Simulation summary

[SevenNet-0 (machine-learned potential)] tetragonal SnZrBa2O6 (P4/mmm) (remark: without LO-TO splitting): ω_max(Γ) = 669 1/cm
[AM05] cubic Au3Mg (Pm-3m): formation energy from the elements = -0.39 eV/atom
[revTPSS] Bi4Se3Te3, 2D sheet: hole effective mass (harmonic mean over directions) = 0.650 m0
[rev-vdW-DF2] hexagonal BAs (P6_3/mmc), +1.5% isotropic strain within the (0001) plane: strain component in the direction normal to (0001) = -0.019 %
[PBEsol] monoclinic Zn7MgTe8 (Pm): electron band mass = 0.10 m0
[TPSS] SnS2, sheet (remark: without LO-TO splitting): ω_max(Γ) = 358 1/cm
[PBE] trigonal ZrHf2BC2 (P3m1), +2% [0001] uniaxial strain: density of electronic states g(E) within roughly 0.2 eV on either side of the Fermi level = 0.233 states/eV per atom, strain energy = 4.531 meV per atom, uniaxial stress (+ tensile, − compressive) = 5.495 GPa
[PBEsol] orthorhombic Sn2Nb (Fddd), -1.2% [001] uniaxial strain: density of electronic states g(E) within roughly 0.4 eV on either side of the Fermi level = 0.519 states/eV per atom, strain energy = 1.643 meV per atom, uniaxial stress (+ tensile, − compressive) = -1.959 GPa
[PBE] rhombohedral NbTi7C4 (R3m), -2.4% isotropic strain within the (10-10) plane: c = 14.59 Å, density = 5.021 g/cm³, mean NN distance = 2.091 Å, shortest Ti–neighbor distance in the first coordination shell = 2.080 Å, d_max from Ti to its first coordination shell = 2.123 Å, strain component in the direction normal to (10-10) = 1.967 %
[PET-MAD-S 1.6 (machine-learned potential)] NbTaGe2 (P4/mmm) (remark: without LO-TO splitting): ω_max(Γ) = 262 1/cm
[r2SCAN] hexagonal VTaN2 (P-6), -0.75% [1-100] uniaxial strain: unit cell dimension a = 5.044 Å, c = 5.569 Å, density = 10.50 g/cm³, mean NN distance = 2.034 Å, shortest Ta–neighbor distance in the first coordination shell = 2.009 Å, d_max from Ta to its first coordination shell = 2.119 Å
[revPBE] orthorhombic WTi (Cmmm): density of electronic states g(E) within roughly 0.2 eV on either side of the Fermi level = 1.425 states/eV per atom, average vF = 3.947 10⁵ m/s
[PET-MAD-S 1.6 (machine-learned potential)] Sn3Sb4 (P63/m): wavenumber of the lowest-lying optical phonon at the Brillouin zone centre (negative if imaginary) = -29.25 1/cm
[PBE] cubic GaNbSr2O6 (Fm-3m): formation energy from the elements = -2.68 eV/atom
[PBE] monoclinic GeSi2N4 (Pm), -2.4% isotropic strain within the (100) plane: unit cell dimension a = 7.873 Å, lattice parameter b = 2.924 Å, c = 7.653 Å, density = 3.968 g/cm³, mean NN distance = 1.748 Å, shortest Ge–neighbor distance in the first coordination shell = 1.813 Å
[PW91] hexagonal SnMn3 (P6_3/mmc), ferromagnetic order (remark: doubtful: it includes the strain energy of another functional's geometry): formation energy from the elements = 0.13 eV/atom